amorphous In-Ga-Zn oxide (In:Ga:Zn = 3:1:2), In atom (bonded to 5 O; 2.54 Å from the defect) at an O vacancy (charge 0; the missing O was bonded to 3 In and 1 Zn; nearest metals Zn at 1.6 Å, In at 1.9 Å, In at 2.5 Å, In at 2.9 Å and In at 3.1 Å) by LAK on r²SCAN geometries (remark: such values missed their lab check, which had only other elements; a learned potential made the glass; it may ionize in a larger cell) -> quadrupole coupling C_Q of ¹¹⁵In 211 MHz
non-crystalline InGaZnO$_{4}$, In atom (bonded to 5 O; 3.93 Å from the defect) at interstitial H (charge -1; as H on metal; nearest metals Zn at 1.6 Å, Zn at 1.8 Å, In at 2.7 Å, In at 2.7 Å and Zn at 3.2 Å) by r2SCAN (remark: such values missed their lab check, which had only other elements; a learned potential made the glass; usually not the lowest form at this charge; includes a lasting rearrangement of the glass) -> quadrupole coupling C_Q of ¹¹⁵In -129 MHz, field-gradient asymmetry η 0.88
amorphous In-Ga-Zn-O (In:Ga:Zn = 4:1:1), In atom (bonded to 5 O at 2.04 to 2.24 Å), defect-free, quenched sample 3 by r2SCAN (remark: such values missed their lab check, which had only other elements; a learned potential made the glass) -> quadrupole coupling C_Q of ¹¹⁵In 224 MHz, field-gradient asymmetry η 0.85
amorphous In-Ga-Zn oxide (In:Ga:Zn = 10:1:1), In atom (bonded to 6 O at 2.10 to 2.52 Å), defect-free, quenched sample 4 by HSE06 on r²SCAN geometries (remark: such values missed their lab check, which had only other elements; a learned potential made the glass) -> quadrupole coupling C_Q of ¹¹⁵In 249 MHz
amorphous In-Ga-Zn oxide (In:Ga:Zn = 2:1:1), In atom (bonded to 4 O and 1 H; to 5 O without the defect; 2.41 Å from the defect) at an O vacancy holding one H (charge +1; as H on metal; the missing O was bonded to 3 In and 1 Zn; nearest metals Zn at 1.9 Å, In at 2.1 Å, In at 2.5 Å, In at 2.6 Å and Zn at 3.5 Å) by LAK on r²SCAN geometries (remark: such values missed their lab check, which had only other elements; a learned potential made the glass) -> quadrupole coupling C_Q of ¹¹⁵In 290 MHz
amorphous In-Ga oxide (In:Ga = 3:1), In atom (bonded to 6 O; 3.92 Å from the defect) at interstitial H (charge -1; as H on metal; nearest metals Ga at 1.5 Å, Ga at 3.0 Å, In at 3.0 Å, Ga at 3.1 Å and Ga at 3.2 Å) by HSE06 on r²SCAN geometries (remark: such values missed their lab check, which had only other elements; a learned potential made the glass; usually not the lowest form at this charge; the sign means little, as η is near 1) -> quadrupole coupling C_Q of ¹¹⁵In 162 MHz
amorphous indium gallium oxide with an atomic In:Ga ratio of 1:1, In atom (bonded to 5 O; 2.62 Å from the defect) at interstitial H (charge -1; as a hydroxyl; nearest metals In at 2.6 Å, In at 2.7 Å, Ga at 2.8 Å, In at 2.8 Å and In at 3.0 Å) by HSE06 on r²SCAN geometries (remark: such values missed their lab check, which had only other elements; a learned potential made the glass; the structure isn't a minimum in HSE06; metals trap two of the electrons, and in HSE06 such forms are almost never as stable as charge +1; includes a lasting rearrangement of the glass; the sign means little, as η is near 1) -> quadrupole coupling C_Q of ¹¹⁵In 313 MHz
amorphous In-Ga-Zn-O (In:Ga:Zn = 1:2:1), In atom (bonded to 6 O; 2.62 Å from the defect) at interstitial H (charge -1; as a hydroxyl; nearest metals In at 2.6 Å, Ga at 2.6 Å, In at 2.6 Å, Ga at 2.9 Å and Ga at 3.3 Å) by HSE06 on r²SCAN geometries (remark: such values missed their lab check, which had only other elements; a learned potential made the glass; metals trap two of the electrons, and in HSE06 such forms are almost never as stable as charge +1; includes a lasting rearrangement of the glass; the sign means little, as η is near 1) -> quadrupole coupling C_Q of ¹¹⁵In -65 MHz